DFT results

Crystal & Space group & Theory & Result \\
\hline
Ba1 La5 S8 & No. 82 & r²SCAN & interband ε$_{2}$ at 0.5 eV 2.9; interband ε$_{2}$ at 0.75 eV 2.6; interband ε$_{2}$ at 1 eV 2.5; interband ε$_{2}$ at 1.25 eV 1.4; interband ε$_{2}$ at 1.5 eV 1.7; interband ε$_{2}$ at 2 eV 0.84 \\
B6 Ca1 Ir12 & No. 166 & r²SCAN & interband ε$_{2}$ at 0.5 eV 79; interband ε$_{2}$ at 0.75 eV 42; interband ε$_{2}$ at 1 eV 32; interband ε$_{2}$ at 1.25 eV 27; interband ε$_{2}$ at 1.5 eV 29; interband ε$_{2}$ at 2 eV 27 \\
Y2Cu3AlGe4 & P-4m2 & r²SCAN & interband ε$_{2}$ at 3 eV 18; interband ε$_{2}$ at 5 eV 9.0 \\
Ga2 Ru2 Sc1 & No. 127 & r²SCAN & interband ε$_{2}$ at 3 eV 9.7; interband ε$_{2}$ at 5 eV 12 \\
Cu3 Ir1 Sn4 Sr2 & No. 115 & r²SCAN & interband ε$_{2}$ at 0.5 eV 51; interband ε$_{2}$ at 0.75 eV 47; interband ε$_{2}$ at 1 eV 34; interband ε$_{2}$ at 1.25 eV 34; interband ε$_{2}$ at 1.5 eV 19; interband ε$_{2}$ at 2 eV 9.6 \\
Mg6 Y1 Zn2 & No. 123 & r²SCAN & interband ε$_{2}$ at 3 eV 4.5; interband ε$_{2}$ at 5 eV 2.4 \\
NbRhGa & P-62m & r²SCAN & interband ε$_{2}$ at 0.5 eV 34; interband ε$_{2}$ at 0.75 eV 25; interband ε$_{2}$ at 1 eV 27; interband ε$_{2}$ at 1.25 eV 32; interband ε$_{2}$ at 1.5 eV 32; interband ε$_{2}$ at 2 eV 33 \\
LaPtAs & P63/mmc & r²SCAN & interband ε$_{2}$ at 3 eV 12; interband ε$_{2}$ at 5 eV 7.1 \\
Ag1 Au4 Pd2 Pt1 & No. 123 & r²SCAN & interband ε$_{2}$ at 0.5 eV 39; interband ε$_{2}$ at 0.75 eV 24; interband ε$_{2}$ at 1 eV 25; interband ε$_{2}$ at 1.25 eV 22; interband ε$_{2}$ at 1.5 eV 19; interband ε$_{2}$ at 2 eV 14 \\
Ni8AlB2 & C2/m & r²SCAN & interband ε$_{2}$ at 0.5 eV 118; interband ε$_{2}$ at 0.75 eV 67; interband ε$_{2}$ at 1 eV 44; interband ε$_{2}$ at 1.25 eV 34; interband ε$_{2}$ at 1.5 eV 27; interband ε$_{2}$ at 2 eV 17 \\
Bi2 In2 Pt1 Se2 & No. 12 & r2SCAN+rVV10 & interband ε$_{2}$ at 3 eV 15; interband ε$_{2}$ at 5 eV 7.1 \\
TbCoGa5 & P4/mmm & r²SCAN & interband ε$_{2}$ at 3 eV 23; interband ε$_{2}$ at 5 eV 8.0 \\